- isolated neutral Ar–Ba diatomic system, energetically most favorable electronic state identified: scalar-relativistic r2SCAN HOMO energy at 2 Å -2.85 eV, HOMO energy at 2.2 Å -2.86 eV, HOMO energy at 2.4 Å -2.88 eV, HOMO energy at 2.6 Å -2.90 eV, HOMO energy at 2.8 Å -2.93 eV, HOMO energy at 3 Å -2.96 eV
- iridium monosilicide (space group Pnma), interstitial H diffusion, at the highest-energy saddle point for 3D diffusion, H coordinated by 1 Ir and 2 Si: DFT (r2SCAN) (remark: rough, from a coarse k-mesh) relaxation volume 3.0 Å3
- gaseous MoCpMe, name: (cyclopentadienyl)(methyl)molybdenum: ωB97M-V//ωB97X-D3(BJ) cation relaxation energy (E_relaxed − E_neutral geometry) -0.27 eV, E(anion//anion) − E(anion//neutral) -0.15 eV
- elementary step Al(CH3)3F* → Al(CH3)3* + F* on the Al-terminated (110) surface of γ-TiAl: rev-vdW-DF2 (remark: this method puts whole depositions too far uphill) ΔE of reaction with adsorbates at infinite separation 0.10 eV
- gas-phase dissociation TaF5(py) → TaF4(py) + F, py: pyridine: ωB97M-V//ωB97X-D3(BJ) (remark: not checked against measurements) BDE(0 K) 6.29 eV
- SiO2/Si0.75Ge0.25(001) strained to Si, Ge atom (bonded to 3 Si at 2.38 to 2.39 Å and 1 Ge at 2.42 Å; 3.7 Å from the defect's centre; 4.8 Å into the Si0.75Ge0.25 from the interface) at a Si vacancy (charge -1; spin moment 1 μB; 4.8 Å into the Si0.75Ge0.25 from the interface) in a stack: HSE06 ΔSCF (remark: atoms' shifts narrowly missed their lab check; one small model of the interface; the alloy is an ordered stand-in; the mean of any spin-split line) Ge 2p CLS vs. the mean BE in the defect-free Si0.75Ge0.25 interior -0.50 eV
- Mo(110), with half a layer of O in threefold hollows (2×1), C atom (bonded to 2 H and 2 C) of intact adsorbed EtCOOH, coverage 0.89 per nm²: r2SCAN+rVV10 bonded C–H distance 1.09 Å, minimum bond distance r_min(C–C) 1.48 Å, longest C–C bond 1.54 Å, z coordinate relative to the highest non-hydrogen atom of the slab without adsorbate 2.8 Å
- AlN (space group P63mc), ordered alloy with B on 1 of 8 Al sites, wurtzite structure, neutral Al7BN8 cell of symmetry P3m1, in shear on (10-10) along [-12-10], other stresses relaxed: DFT (r2SCAN) shear force per unit deformed area at 1.4% shear strain 1.99 GPa, shear force per unit deformed area at 3.5% shear strain 4.93 GPa, shear force per unit deformed area at 7% shear strain 9.52 GPa, shear force per unit deformed area at 8.8% shear strain 11.6 GPa, shear force per unit deformed area at 10.5% shear strain 13.5 GPa, shear force per unit deformed area at 12.1% shear strain 15.0 GPa
- an adlayer of acac on Si-terminated CoSi2(111), 1.49 nm² cell, acac: acetylacetonate: optB88-vdW//rev-vdW-DF2 (remark: not checked against measurements) adlayer formation energy per adsorbate at 0.7 nm⁻², from CH4(g), H2O(g) and H2(g) 4.03 eV, adlayer formation energy per adsorbate at 1.3 nm⁻², from CH4(g), H2O(g) and H2(g) 4.02 eV, adlayer formation energy per adsorbate at 2.0 nm⁻², from CH4(g), H2O(g) and H2(g) 4.04 eV, adlayer formation energy per adsorbate at 2.7 nm⁻², from CH4(g), H2O(g) and H2(g) 3.99 eV, adlayer formation energy per adsorbate at 3.4 nm⁻², from CH4(g), H2O(g) and H2(g) 4.22 eV
- hexagonal La2O3 (space group P-3m1), Al on La's site, net spin 1 μB at charge +1 and 0 μB at charge 0: DD-r2SCAN (remark: such values missed their lab check) E(q = +1, Req of q = 0) − E(q = +1, Req of q = +1) 1.08 eV, Huang–Rhys S of the final charge state +1 after a vertical transition at the geometry of charge state 0 39, effective harmonic phonon energy of the q = +1 potential energy curve in the +1/0 configuration coordinate diagram 23 meV, E(q = 0, Req of q = +1) − E(q = 0, Req of q = 0) 1.22 eV, Huang–Rhys S of the final charge state 0 after a vertical transition at the geometry of charge state +1 41, effective harmonic phonon energy of the q = 0 potential energy curve in the +1/0 configuration coordinate diagram 25 meV
- gas-phase electron-impact dissociative ionization e + SiClBr → SiCl⁺ + Br + 2e: PBE0-D3(BJ)//ωB97X-D3(BJ) (remark: not checked against measurements) 0 K thermochemical limit for the reaction 11.18 eV
- amorphous HfO2 surface with an OH density of 6.7 nm⁻², dichlorobis(cyclopentadienyl)hafnium adsorbed on a full inhibitor layer of bis(dimethylamino)dimethylsilane (bound by SiMe2(NMe2)2 + H* → SiC4H12N* + C2H7N; 1.7 per nm²), less one molecule per cell,, A = 1.19 nm², P = 10 Pa: transition-state theory on rev-vdW-DF2//r2SCAN+rVV10 (remark: not checked against measurements; one patch of a glass that a learned potential made; with estimated vibrations) log10 of the equilibrium site occupancy (fraction of sites) by the intact molecule at 250 °C, neglecting reactions -3.3
- the reaction Cu(cyclo[CH2CH2CHCHCH2CHCHCH])* → Cu* + cyclo[CH2CH2CHCHCH2CHCHCH]* on Cu(111): harmonic transition-state theory on optB88-vdW//rev-vdW-DF2 (remark: the same calculation in rev-vdW-DF2 missed its lab check on barriers; DFT didn't follow the whole path) lg(k_fwd/s⁻¹) at 200 °C 4.4, lg(k_fwd/s⁻¹) at 300 °C 5.7, lg(k_fwd/s⁻¹) at 400 °C 6.6, 300 °C reverse rate constant per site at unit coverages, log10(k/s⁻¹) 9.2
- low quartz (silicon dioxide), H in an interstitial position next to F in an interstitial position, charge +1, spin 1/2, about C1 symmetry, nucleus: O with 2 Si at 1.62 Å, 2.86 Å from the atom with the most spin: hybrid DFT (HSE06) (remark: HSE06, which gave the structure, may spread the hole too far) isotropic hyperfine interaction with the oxygen-17 nucleus -4.00 MHz, electron–nuclear dipolar coupling constant T for ¹⁷O (A∥ = A_iso + 2T) -2.62 MHz, CQ(¹⁷O) -5.39 MHz, electric field gradient asymmetry parameter 0.31, net spin within the atom's Voronoi cell 0.013 electrons, s-orbital spin population in the atom's PAW sphere 0.001 electrons
- one Cu atom on free-standing monolayer 1H-WS2 with two neighbouring S vacancies in the upper face: RPBE on r2SCAN+rVV10 geometries (remark: not checked against measurements) Ea for penetration of the sheet from above, from the landing site 4.50 eV, activation energy for passing through the sheet from below, starting from the landing site 3.33 eV
- amorphous WO3 with 4.1 × 10¹⁴ OH/cm² (model of W native oxide), reaction O-H* + Ru(EtCp)2 → O-Ru(EtCp)* + EtCpH (Ru(EtCp)2 = bis(ethylcyclopentadienyl)ruthenium) at a full inhibitor layer of acetic acid (bound by AcOH + OH* → C2H3O2* + H2O; 3.4 per nm²), less one molecule per cell,, 1.46 nm² surface unit cell: HSE06-D3(BJ)//r2SCAN+rVV10 (remark: not checked against measurements; one patch of a glass that a learned potential made; the separated products may be too high) overall reaction energy, separated reactants to separated products 1.30 eV
- crystalline InGaZnO4 (R3m) containing 7.7×10²⁰ cm⁻³ of substitutional Y on 6.25% of the Ga positions, crystalline, Ga and Zn in distinct layers, ordered neutral dopants, lattice constants fixed at pristine r2SCAN values, SOC neglected: DFT (r2SCAN) (remark: not checked against measurements) electron–dopant coupling strength (RMS matrix element × cell volume, Δk = 0.60 Å⁻¹, 1.09 eV from the CB edge) 47 eV Å³
- gaseous 1,3-cyclohexadiene (chd), C atom (bonded to H and 2 C; C-C 1.34 to 1.46 Å; one of 2 alike), isolated, in vacuum: RPBE ΔSCF on r2SCAN+rVV10 geometries C 1s core-electron binding energy (CEBE) relative to vacuum after calibration to a single measured line 290.13 eV, C 1s chemical shift referenced to the carbon atom bonded to 4 H in the free CH4 molecule -0.71 eV
- the reaction Ti(HBr)NBr2* → TiNBr2* + HBr* on N/Ti-terminated TiN(100): harmonic transition-state theory on r2SCAN+rVV10//rev-vdW-DF2 (remark: the same calculation in rev-vdW-DF2 missed its lab check on barriers; a bond is so stretched that an adsorbate may be little more than its pieces; freeing the products takes more than this barrier; a reactant or product has no intact minimum) lg(k_fwd/s⁻¹) at 200 °C 11.8, lg(k_fwd/s⁻¹) at 300 °C 11.9, lg(k_fwd/s⁻¹) at 400 °C 12.0
- gaseous LaF2, name: lanthanum difluoride: ωB97M-V//ωB97X-D3(BJ) (remark: not checked against measurements; the ion may have a lower form) adiabatic electron affinity EA_ad 0.91 eV, first VDE of the corresponding monoanion 1.02 eV
- elemental silicon, F in an interstitial position next to Al at a substitutional site, most stable configuration of each charge state: hybrid DFT (HSE06) V_rel (q = 0) 17.5 Å3, biaxial strain coefficient of the formation energy, (001) plane, tensile strain positive, charge state q = 0 -135 meV/%, rate of change of the formation energy with uniaxial-stress tensile strain along [110], q = 0, lowest value over orientations -95 meV/%, rate of change of the formation energy with uniaxial-stress tensile strain along [110], q = 0, highest value over orientations -31 meV/%
- an adlayer of NH on Mo/N-terminated β-Mo2N(001), 1.08 nm² cell: r2SCAN+rVV10//rev-vdW-DF2 (remark: not checked against measurements; at best metastable in rev-vdW-DF2) ΔEf per adsorbate at 14.8 nm^-2 vs. NH3(g) and H2(g), mean 0.38 eV
- BaPtCd2 (space group Cmcm), at the r2SCAN equilibrium geometry, lattice constants ordered a < c < b: HSE06 + Boltzmann transport with a constant mean free path (remark: the same calculation in r2SCAN missed its lab check; a component's sign depends on the scattering that is assumed; so anisotropic that a polycrystal's value can lie far from the mean) weak-field ordinary Hall coefficient at 295 K with the magnetic field along the a axis 6.21 ×10⁻¹⁰ m³/C, low-field Hall coefficient R0 for H ∥ b at T = 295 K 0.489 ×10⁻¹⁰ m³/C, low-field ordinary Hall coeff. (295 K, B ∥ c, n-type negative) -2.02 ×10⁻¹⁰ m³/C, ordinary Hall effect (OHE) coefficient averaged over orientations at 295 K (weak field, negative for electrons) 1.56 ×10⁻¹⁰ m³/C
- Ru (space group P63/mmc), free-standing 1.07 nm thick (0001) film, 5 atomic layers, with 7.9 Cl atoms/nm² adsorbed in an ordered layer on the top face, 300 K, current along [11-20]: PBEsol on rescaled r2SCAN geometries (remark: not checked against measurements; the adsorbed atoms are so close that they probably repel and overlap) Sharvin conductance per width GSh/W at a Fermi-level offset of -0.2 eV 17.3 G₀/nm, Sharvin conductance per width GSh/W at a Fermi-level offset of -0.1 eV 18.2 G₀/nm, Sharvin conductance per width GSh/W at a Fermi-level offset of +0.1 eV 19.1 G₀/nm, Sharvin conductance per width GSh/W at a Fermi-level offset of +0.2 eV 19.6 G₀/nm
- reaction H2O* + Cl* → HCl* + OH* on Si-terminated tetragonal MoSi2(112): harmonic transition-state theory on r2SCAN+rVV10//rev-vdW-DF2 (remark: the same calculation in rev-vdW-DF2 missed its lab check on barriers) 300 °C reverse rate constant per site at unit coverages, log10(k/s⁻¹) 12.1
- Si-O scission by HF with HCl (aqueous, SiO2 modeled as the cluster Si(OSiH3)3-OH), microsolvated by 3 additional H2O, c(preassociated etchant) = 1 mol/L, associative path: ωB97M-V/C-PCM//B3LYP-D4 (remark: this method missed its lab check; the change with temperature is unreliable) base-10 logarithm of the per-bond Eyring rate in s⁻¹ at 80 °C and a pre-associated etchant concentration of 1 mol L⁻¹ 0.5
- SiH2CH3* dissociation to SiHCH3* + H* at the (111) surface of nickel: harmonic transition-state theory on optB88-vdW//rev-vdW-DF2 (remark: the same calculation in rev-vdW-DF2 missed its lab check on barriers) lg(k_fwd/s⁻¹) at 200 °C 13.0, lg(k_fwd/s⁻¹) at 300 °C 13.0, lg(k_fwd/s⁻¹) at 400 °C 13.1, 300 °C reverse rate constant per site at unit coverages, log10(k/s⁻¹) 10.3
- gas-phase reaction SiBr4 + NH3 → SiBr3(NH2) + HBr: ωB97M-V//PBE0-D3(BJ) reaction enthalpy ΔHr at T = 298 K 10.3 kJ/mol, ΔG_rxn at 298 K and 1 bar 4 kJ/mol, ΔG_rxn at 500 K and 1 bar -2 kJ/mol, ΔG_rxn at 700 K and 1 bar -8 kJ/mol
- amorphous In-Ga-Zn-O (In:Ga:Zn = 3:1:1), Ga atom (bonded to 4 O at 1.83 to 1.88 Å), defect-free quenched configuration #3: LAK on r2SCAN geometries (remark: such values missed their lab check; a learned potential made the glass) ⁷¹Ga quadrupolar coupling constant C_Q 12.7 MHz
- titanium trialuminide (space group I4/mmm), Zn dopant on a Ti site: DFT (r2SCAN) QTAIM atomic charge q(Zn) -0.47 e, atomic magnetic moment of zinc 0.0 μ_B, relaxation volume 1.1 Å3, d_min(Zn-Al) 2.71 Å
- Al self-diffusion along the Σ5 (210)[001] symmetrical tilt grain boundary in face-centred cubic Al: DFT-PBEsol (remark: the same calculation in r2SCAN missed its lab check) aluminum vacancy formation energy 0.43 eV, Al self-interstitial atom formation energy 0.22 eV
- ZrF4 (β polymorph), (100) surface, reaction Zr* + 4 F* + 4 SiI4(g) → Zr vacancy + ZrI4(g) + 4 SiFI3(g) at a top Zr atom (originally bonded to 6 F), surface unit cell of 1.54 nm²: HSE06-D3(BJ)//r2SCAN+rVV10 (remark: r2SCAN+rVV10 missed its lab check on which materials etch) overall reaction energy per removed atom 2.34 eV